crystal  symmetry  theory  result
A-site-ordered perovskite DyCu3Fe4O12  -  r2SCAN+U  shear modulus 103 GPa; Young's modulus 265 GPa; Poisson ratio 0.29; density 6.40 g/cm³; hydrostatic bulk modulus 212 GPa; universal anisotropy index 0.00
monoclinic Ba$_{2}$Te$_{3}$O$_{8}$  C2/c, No. 15  r2SCAN + SOC  valence spin splitting 0.00 meV; valence spin splitting coefficient α 0.00 eV Å; conduction spin splitting 0.00 meV; conduction spin splitting coefficient α 0.00 eV Å
orthorhombic CaLa$_{3}$Ru  Pmmm, No. 47  r²SCAN  nearest neighbours (La–Ru) 2.82 Å; nearest neighbours (Ca–La) 3.98 Å
cubic Pt$_{2}$Sc$_{2}$O$_{7}$  Fd-3m, No. 227  r2SCAN shifted to the HSE06 gap  refractive index at long wavelengths 2.42; electronic permittivity 5.85; refractive index at 589 nm 2.51; Abbe number 23; onset of direct absorption at 1 per μm 4.10 eV; computed onset above band gap 0.54 eV
orthorhombic LuZn$_{3}$  Pnma, No. 62  r²SCAN  plasma frequency 4.16 eV; rms Fermi velocity 5.48 ×10⁵ m/s; resistivity times mean free path 16.5 ×10⁻¹⁶ Ω m²; lowest plasma frequency 3.41 eV; highest plasma frequency 4.80 eV; resistivity times mean free path along best axis 12.8 ×10⁻¹⁶ Ω m²
C9H13Cl2N3O  P-1  r2SCAN+rVV10  mean Bader charge (C) 0.15 e; mean Bader charge (H) 0.34 e; mean Bader charge (O) -1.26 e; mean Bader charge (N) -1.00 e; mean Bader charge (Cl) -0.77 e
orthorhombic SrAgAu$_{10}$  Pmmm, No. 47  r²SCAN  plasma frequency 5.23 eV; rms Fermi velocity 9.27 ×10⁵ m/s; resistivity times mean free path 17.5 ×10⁻¹⁶ Ω m²; lowest plasma frequency 4.66 eV; highest plasma frequency 5.91 eV; resistivity times mean free path along best axis 14.3 ×10⁻¹⁶ Ω m²
V2O3  Iba2  r2SCAN+U  elastic constant (C44) 94.2 GPa; elastic constant (C55) 91.9 GPa; elastic constant (C66) 93.7 GPa
cubic PbUF$_{6}$  Fm-3m, No. 225  r2SCAN+U  computed least direct gap 2.15 eV; computed band gap with spin-orbit coupling 1.75 eV
monoclinic Sr$_{2}$Pt$_{2}$Al  C2/c, No. 15  r²SCAN  elastic constant (C11) 117 GPa; elastic constant (C12) 49.6 GPa; elastic constant (C13) 54.9 GPa; elastic constant (C22) 102 GPa; elastic constant (C23) 48.1 GPa; elastic constant (C33) 122 GPa
ThH2S  Pmmn  r²SCAN  mean Bader basin volume (Th) 19.3 Å³; mean Bader basin volume (H) 6.9 Å³; mean Bader basin volume (S) 24.3 Å³
monoclinic Ag$_{2}$F$_{3}$  C2/c, No. 15  r²SCAN  magnetic moment 0.00 μB per atom